DFT results

Within r2SCAN+rVV10, single V atom on unsupported 1H-phase MoSe2 monolayer with a pore left by removing one Mo and its full shell of six Se (relaxed adsorption geometry) (remark: this method missed its lab check) is found to have a distance of the atom from the monolayer mid-plane of 0.69 angstrom.
BaZrO3 perovskite (2 Ta_Zr + 1 Ba vacancy per 8 f.u.) (lowest-energy config. found, stress = 0, SG R-3m) was studied in r2SCAN+rVV10 (remark: not checked against measurements), where its CN_eff(Zr) equals 5.9, its maximum displacement of zirconium atoms from their ideal sites equals 0.06 angstrom, its avg. bond distance for Ta equals 2.001 angstrom, its shortest bond distance involving tantalum equals 1.992 angstrom, its CN_eff(Ta) equals 6 and its maximum displacement of tantalum atoms from their ideal sites equals 0.01 angstrom.
Within RPBE on rescaled r2SCAN geometries, the Co-Ti pair (Co on Cu's site and Ti on Cu's site) in Cu (Fm-3m) (108-site supercell) (remark: the same calculation in r2SCAN missed its lab check on indium's pairs in Cu and Ag; the functionals find different magnetic states) is found to have an E_bind for the most energetically favourable geometry found (positive if bound) of 0.385 eV.
Within r2SCAN with a full core hole, an O atom (neighbours Ga at 1.87 Å (which has 5 O), Zn at 1.91 Å (4 O), Zn at 1.96 Å (4 O)) in amorphous gallium zinc oxide with an atomic Ga:Zn ratio of 1:5 (no defects, quench #1, broadening = 1 eV, energy calibrated to expt. ZnO peak) (remark: such values missed their lab check; a learned potential made the glass) is found to have an O K-edge onset energy (σ = 0.25 Mb) of 532.21 eV, a spectral centroid Ec of the oxygen K-edge absorption in the range 528 to 548 eV of 538.60 eV and a photon energy hν of the single maximum in the O K-edge photoabsorption cross-section of 534.7 eV.
Within HSE06, an interface-adjacent As vacancy in the Al2O3/In0.5Ga0.5As(001) heterostructure with a cation-terminated In0.5Ga0.5As surface (IF 1, upper cation-terminated (001) In0.5Ga0.5As face against Al2O3, depth 4.9 Å in In0.5Ga0.5As, NN: 2 Ga, 2 In) (remark: one site in one model; one charge is only metastable; includes a wider rearrangement of the stack; this method missed its lab check; includes rebonding) is found to have a 1D configuration coordinate offset ΔQ, charge states +1/-1 of 19.9 amu^½ Å.
Within HISS, H_i near the SiO2/GaN(1-100) interface (3.3 Å from interface 1 in a-SiO2, bonded to 1 O for q = +1 and to 1 Si for q = -1) (remark: one site in one model; its depth differs with its charge; the same calculation in HSE06 missed its lab check) is found to have a +1/-1 trap level above the GaN valence band edge of 3.57 eV.
Within harmonic transition-state theory on rev-vdW-DF2, the reaction RuCl2(CO)3* → RuCl2(CO)2* + CO* on Al-terminated RuAl(100) precovered with 5.6 CH3 per nm² (1.07 nm² cell) (remark: this method missed its lab check on clean surfaces' barriers; the layer rearranges into a higher form than its reference, and a lower one may exist; any barrier to entering the layer is left out; may be too fast, as any rise to the separated fragments isn't counted) is found to have a log₁₀ of the reaction probability per gas-surface collision at 300 °C, without blocking by the layer of 0.0.
The reaction HfH3* + F* + SiH4(g) → HfH4* + SiH3F(g) at a top Hf atom (originally bonded to 6 F) on HfF4(-111) (1.78 nm² cell) was studied in ωB97M-V//r2SCAN+rVV10 (remark: not checked against measurements), where its energy change on ligand uptake equals 1.07 eV.
Cl on NiSi2(111), Si-terminated and precovered with 8.7 Cl adatoms/nm² (1.15 nm² of surface per periodic cell) was studied in optB88-vdW//rev-vdW-DF2 (remark: the same calculation in rev-vdW-DF2 missed its lab check on clean surfaces; the surface itself rearranges; the layer rearranges into a higher form than its reference, and a lower one may exist), where its adsorption energy E_ads (negative = bound) equals -2.29 eV and its ΔE_ads relative to the clean surface (positive = weaker adsorption) equals 1.28 eV.
Within optB88-vdW//rev-vdW-DF2, CH2CH* → CH2* + CH* on the Si-terminated HfSi(210) surface (b < c < a) (remark: the same calculation in rev-vdW-DF2 missed its lab check) is found to have an energy barrier for the surface reaction from the adsorbed initial state of 1.62 eV.
Intact adsorbed MoOCl4 on uncovered, distorted (100) face of TaN in its cubic phase (adsorbed at an areal density of 0.65/nm²) was studied in r2SCAN on r2SCAN+rVV10 geometries (remark: the thin slab distorts; the surface is metastable, as it has a lower form; partly dissociated, with a bond stretched by over 18%; at best metastable, as a reacted form is lower), where its Φ (with adsorbate) equals 4.95 eV.
Within LDA, antipolar orthorhombic (Pbca) Hf0.5Zr0.5O2 with Al on 6.25% of the cation sites and H on 3.12% of the anion sites (stress-free, one quasi-random Hf15Zr15Al2O62H2 cell) (remark: not checked against measurements) is found to have a pseudocubic short-axis length of 4.949 angstrom, an intermediate pseudocubic lattice constant of 4.980 angstrom and a longest pseudocubic lattice parameter of 5.161 angstrom.